Within PBEsol, NiPtGeSi (Pmn21) (-0.8% uniaxial strain along [001]) is found to have a volume per atom of 14 Å^3/atom. ZnSnSb2 (I-42d) (+1.6% uniaxial strain along [001]) was studied in PET-MAD-S 1.6 (machine-learned potential), where its volume per atom equals 32 Å^3/atom. Ga2SrSe4 (Cccm) was studied in r2SCAN, where its a equals 6.290 Å, its cell length b equals 10.98 Å, its cell parameter along the c axis equals 11.04 Å, its mass density equals 4.731 g/cm3 and its mean nearest-neighbour distance equals 2.530 Å. Within rSCAN, GeSnO3 (Pm-3m) (remark: without LO-TO splitting) is found to have an ω_max(Γ) of 780 1/cm. Within PBEsol, CoSi (Pmmn) is found to have a mean density of states in a window of roughly ±0.2 eV centred on E_F of 0.696 states/eV per atom, an average band velocity magnitude at E_F of 2.619 10⁵ m/s, a spin polarisation near the Fermi level of 10.18 %, a largest local spin magnetic moment μ_spin of 0.368 Bohr magnetons and a ΔE relative to P213 of 207.4 meV atom⁻¹. Within PBEsol, B1 NaH (-1.5% biaxial strain in the (001) plane) is found to have a lowest zone-center optical phonon frequency (negative if imaginary) of 481.4 1/cm, a direction-averaged optical dielectric constant of 3.263, a n_∞ (orientational average) of 1.806 and a birefringence Δn (n_e − n_o) of 0.014. As measured, unstrained NaH (B1, Fm-3m) has a refractive index of 1.47 (at 589 nm). Within PBEsol, HfZr3O8 (P-42m) is found to have a lowest zone-center optical phonon frequency (negative if imaginary) of 98.51 1/cm, a direction-averaged optical dielectric constant of 5.482, a n_∞ (orientational average) of 2.341 and a birefringence Δn (n_e − n_o) of -0.120. Ga3PAs2 (P3m1) was studied in GW (G0W0 from PBE), where its computed direct gap E_g,dir equals 1.320 eV. Within PET-OMat-S (machine-learned potential), VTa3O10 (Pm) (+2.4% biaxial strain in the (001) plane) is found to have an E_strain of 12.80 meV atom⁻¹ and a mean in-plane normal stress in the tension-positive convention of 5.408 GPa. AlGaAsSb (R3m) (+1% biaxial strain in the (0001) plane) was studied in HSE06@PBE, where its computed band gap E_g equals 0.8 eV. Within PBEsol, PtRhFe2B4 (Pm) is found to have a mean density of states in a window of roughly ±0.2 eV centred on E_F of 0.567 states/eV per atom, a spin polarisation near the Fermi level of -51.04 % and a largest local spin magnetic moment μ_spin of 0.804 Bohr magnetons. NiPdSi4 (R-3m) was studied in MACE-MPA-0 (machine-learned potential) (remark: doubtful: it relaxed to a cell whose proportions differ from the given one's by over 8%), where its ΔE_f equals -0.3 eV/atom.